{"formula": "amorphous mixed oxide of indium, gallium and zinc in the atomic proportions 2:3:1", "case": "O atom (bonded to 2 Ga and 1 Zn; 3.45 Å from the defect) at interstitial H (charge +1; as a hydroxyl; nearest metals Ga at 2.6 Å, In at 2.7 Å, In at 2.7 Å, Zn at 3.2 Å and Ga at 3.2 Å)", "xc": "r2SCAN", "remark": "such values missed their lab check; a learned potential made the glass; includes a lasting rearrangement of the glass", "NQCC C_Q for ¹⁷O [MHz]": 5.74, "quadrupolar asymmetry parameter ηQ": 0.60}
{"formula": "amorphous mixed oxide of indium, gallium and zinc in the atomic proportions 3:2:1", "case": "O atom (bonded to 3 In and 1 Zn; 2.50 Å from the defect) at an O vacancy holding one H (charge +1; as H on metal; the missing O was bonded to 4 In; nearest metals In at 2.0 Å, In at 2.2 Å, In at 2.2 Å, In at 2.3 Å and Ga at 3.3 Å)", "xc": "r2SCAN", "remark": "such values missed their lab check; a learned potential made the glass", "NQCC C_Q for ¹⁷O [MHz]": 4.07, "quadrupolar asymmetry parameter ηQ": 0.65}
{"formula": "amorphous Ga-Zn mixed oxide with a molar Ga-to-Zn ratio of 2:1", "case": "O atom (bonded to 3 Zn; 3.44 Å from the defect) at interstitial H (charge -1; as a hydroxyl; nearest metals Ga at 2.3 Å, Zn at 2.5 Å, Ga at 2.7 Å, Zn at 2.8 Å and Ga at 2.9 Å)", "xc": "r2SCAN", "remark": "such values missed their lab check; a learned potential made the glass; metals trap two of the electrons", "NQCC C_Q for ¹⁷O [MHz]": 5.59, "quadrupolar asymmetry parameter ηQ": 0.57}
{"formula": "amorphous In-Ga mixed oxide with a molar In-to-Ga ratio of 2:1", "case": "O atom (bonded to 2 In and 2 Ga; 3.46 Å from the defect) at an O vacancy (charge +2; the missing O was bonded to 4 In; nearest metals In at 2.3 Å, In at 2.3 Å, In at 2.5 Å, In at 2.7 Å and Ga at 3.8 Å)", "xc": "LAK on r2SCAN geometries", "remark": "such values missed their lab check; a learned potential made the glass", "NQCC C_Q for ¹⁷O [MHz]": 3.39}
{"formula": "amorphous In-Zn mixed oxide with a molar In-to-Zn ratio of 5:1", "case": "O atom (bonded to 3 In; 3.72 Å from the defect) at interstitial H (charge +1; as a hydroxyl; nearest metals In at 2.4 Å, In at 2.6 Å, Zn at 2.8 Å, In at 2.8 Å and In at 2.8 Å)", "xc": "HSE06 on r2SCAN geometries", "remark": "such values missed their lab check; a learned potential made the glass", "NQCC C_Q for ¹⁷O [MHz]": 5.25}
{"formula": "amorphous In-Ga oxide (In:Ga = 1:5)", "case": "O atom (bonded to 2 In and 2 Ga at 1.96 to 2.31 Å), defect-free, quenched sample 7", "xc": "r2SCAN", "remark": "such values missed their lab check; a learned potential made the glass", "NQCC C_Q for ¹⁷O [MHz]": 3.25, "quadrupolar asymmetry parameter ηQ": 0.68}
{"formula": "amorphous mixed oxide of indium, gallium and zinc in the atomic proportions 4:1:1", "case": "O atom (bonded to 3 In; 3.03 Å from the defect) at an O vacancy (charge 0; the missing O was bonded to 4 In; nearest metals In at 1.9 Å, In at 2.2 Å, In at 2.3 Å, In at 2.7 Å and In at 3.9 Å)", "xc": "LAK on r2SCAN geometries", "remark": "such values missed their lab check; a learned potential made the glass", "NQCC C_Q for ¹⁷O [MHz]": 4.86}
{"formula": "amorphous In-Ga mixed oxide with a molar In-to-Ga ratio of 1:2", "case": "O atom (bonded to 1 In and 2 Ga at 1.85 to 2.13 Å), pristine, quenched model 5", "xc": "r2SCAN", "remark": "such values missed their lab check; a learned potential made the glass", "NQCC C_Q for ¹⁷O [MHz]": -5.10, "quadrupolar asymmetry parameter ηQ": 0.89}
{"formula": "amorphous mixed oxide of indium, gallium and zinc in the atomic proportions 1:4:1", "case": "O atom (bonded to 2 Ga and 1 Zn; 3.99 Å from the defect) at an O vacancy holding one H (charge -1; as H on metal; the missing O was bonded to 1 In and 2 Ga; nearest metals Ga at 1.8 Å, Ga at 2.0 Å, In at 2.5 Å, Zn at 3.3 Å and Ga at 3.4 Å)", "xc": "LAK on r2SCAN geometries", "remark": "such values missed their lab check; a learned potential made the glass; it may ionize in a larger cell; metals trap two of the electrons, and in HSE06 such forms are almost never as stable as charge +1", "NQCC C_Q for ¹⁷O [MHz]": 5.44}
{"formula": "a-Ga₂O₃", "case": "O atom (bonded to 3 Ga; 3.34 Å from the defect) at interstitial H (charge +1; as a hydroxyl; nearest metals Ga at 2.3 Å, Ga at 2.4 Å, Ga at 2.7 Å, Ga at 2.7 Å and Ga at 3.0 Å)", "xc": "LAK on r2SCAN geometries", "remark": "such values missed their lab check; a learned potential made the glass", "NQCC C_Q for ¹⁷O [MHz]": 5.23}
{"formula": "amorphous In-Zn mixed oxide with a molar In-to-Zn ratio of 2:1", "case": "O atom (bonded to 2 In and 2 Zn; 3.91 Å from the defect) at interstitial H (charge -1; as H on metal; nearest metals In at 1.8 Å, Zn at 2.2 Å, Zn at 2.5 Å, In at 2.7 Å and In at 3.0 Å)", "xc": "LAK on r2SCAN geometries", "remark": "such values missed their lab check; a learned potential made the glass; usually not the lowest form at this charge; includes a lasting rearrangement of the glass; the sign means little, as η is near 1", "NQCC C_Q for ¹⁷O [MHz]": -1.13}
{"formula": "amorphous In-Zn mixed oxide with a molar In-to-Zn ratio of 1:2", "case": "O atom (bonded to 2 In and 3 Zn; 2.84 Å from the defect) at an O vacancy (charge +2; the missing O was bonded to 2 In and 2 Zn; nearest metals In at 2.4 Å, Zn at 2.5 Å, Zn at 2.7 Å, In at 2.8 Å and Zn at 2.9 Å)", "xc": "r2SCAN", "remark": "such values missed their lab check; a learned potential made the glass; includes a lasting rearrangement of the glass", "NQCC C_Q for ¹⁷O [MHz]": 3.23, "quadrupolar asymmetry parameter ηQ": 0.83}
{"formula": "amorphous Ga-Zn oxide (Ga:Zn = 1:1)", "case": "O atom (bonded to 2 Ga and 1 Zn; 3.96 Å from the defect) at interstitial H (charge +1; as a hydroxyl; nearest metals Ga at 2.4 Å, Zn at 2.6 Å, Ga at 2.7 Å, Zn at 2.9 Å and Ga at 3.1 Å)", "xc": "HSE06 on r2SCAN geometries", "remark": "such values missed their lab check; a learned potential made the glass", "NQCC C_Q for ¹⁷O [MHz]": 4.98}
{"formula": "a-InGaZnO₄ (cooling rate 270 K/ps)", "case": "O atom (bonded to 3 In and 1 Zn; 3.23 Å from the defect) at an O vacancy with one H 2.3 Å away (charge -1; as H on metal; the missing O was bonded to 2 In and 2 Zn; the metals nearest to the vacant site are Zn at 1.6 Å, In at 1.8 Å, Zn at 1.9 Å, In at 2.3 Å and Ga at 3.4 Å)", "xc": "r2SCAN", "remark": "such values missed their lab check; a learned potential made the glass; it may ionize in a larger cell; metals trap two of the electrons, and in HSE06 such forms are almost never as stable as charge +1", "NQCC C_Q for ¹⁷O [MHz]": -2.02, "quadrupolar asymmetry parameter ηQ": 0.23}
{"formula": "amorphous Ga-Zn mixed oxide with a molar Ga-to-Zn ratio of 5:1", "case": "O atom (bonded to 2 Ga and 1 Zn; 3.48 Å from the defect) at an O vacancy (charge 0; the missing O was bonded to 3 Ga and 1 Zn; nearest metals Ga at 1.6 Å, Ga at 1.8 Å, Ga at 2.1 Å, Zn at 2.7 Å and Ga at 3.5 Å)", "xc": "LAK on r2SCAN geometries", "remark": "such values missed their lab check; a learned potential made the glass", "NQCC C_Q for ¹⁷O [MHz]": 5.91}
{"formula": "amorphous Ga-Zn mixed oxide with a molar Ga-to-Zn ratio of 1:2", "case": "O atom (bonded to 1 Ga and 3 Zn; 3.39 Å from the defect) at interstitial H (charge -1; as a hydroxyl; nearest metals Zn at 2.4 Å, Zn at 2.5 Å, Zn at 2.6 Å, Zn at 2.6 Å and Ga at 3.2 Å)", "xc": "HSE06 on r2SCAN geometries", "remark": "such values missed their lab check; a learned potential made the glass; metals trap two of the electrons, and in HSE06 such forms are almost never as stable as charge +1; includes a lasting rearrangement of the glass; the sign means little, as η is near 1", "NQCC C_Q for ¹⁷O [MHz]": -1.95}
{"formula": "amorphous mixed oxide of indium, gallium and zinc in the atomic proportions 2:1:3", "case": "O atom (bonded to 2 In and 2 Zn; 3.88 Å from the defect) at interstitial H (charge -1; as a hydroxyl; nearest metals Ga at 2.3 Å, In at 2.7 Å, Zn at 2.7 Å, In at 2.9 Å and In at 3.0 Å)", "xc": "LAK on r2SCAN geometries", "remark": "such values missed their lab check; a learned potential made the glass; the structure isn't a minimum in HSE06; it may ionize in a larger cell; metals trap two of the electrons, and in HSE06 such forms are almost never as stable as charge +1; the sign means little, as η is near 1", "NQCC C_Q for ¹⁷O [MHz]": -1.99}
{"formula": "amorphous mixed oxide of indium, gallium and zinc in the atomic proportions 5:1:3", "case": "O atom (bonded to 1 In, 1 Ga and 1 Zn; 2.69 Å from the defect) at an O vacancy (charge +2; the missing O was bonded to 1 In, 1 Ga and 1 Zn; nearest metals Ga at 1.8 Å, Zn at 2.1 Å, In at 2.4 Å, Zn at 3.3 Å and In at 3.4 Å)", "xc": "LAK on r2SCAN geometries", "remark": "such values missed their lab check; a learned potential made the glass; the sign means little, as η is near 1", "NQCC C_Q for ¹⁷O [MHz]": -2.56}
{"formula": "amorphous In-Ga mixed oxide with a molar In-to-Ga ratio of 1:1", "case": "O atom (bonded to 3 In; 3.34 Å from the defect) at an O vacancy holding one H (charge -1; as H on metal; the missing O was bonded to 2 In and 1 Ga; nearest metals Ga at 1.9 Å, In at 2.3 Å, In at 2.5 Å, In at 3.6 Å and Ga at 3.7 Å)", "xc": "HSE06 on r2SCAN geometries", "remark": "such values missed their lab check; a learned potential made the glass; it may ionize in a larger cell; metals trap two of the electrons, and in HSE06 such forms are almost never as stable as charge +1", "NQCC C_Q for ¹⁷O [MHz]": 6.06}